First-principles data

## CsCl-type CaHg (space group Pm-3m)
GGA-PBEsol results
polarization-averaged intraband plasma energy: 6.426 eV
⟨ρλ⟩ (orientational average): 10.48 10⁻¹⁶ Ω m²

## CoRuTaTi (space group No. 47)
GGA-PBEsol results
polarization-averaged intraband plasma energy: 4.627 eV
⟨ρλ⟩ (orientational average): 10.70 10⁻¹⁶ Ω m²
Poisson's ratio (Voigt–Reuss–Hill average): 0.340
polycrystalline longitudinal sound velocity: 5.437 km s⁻¹
speed of sound (shear waves, polycrystal): 2.678 km s⁻¹
Debye characteristic temperature from elastic data: 369.4 K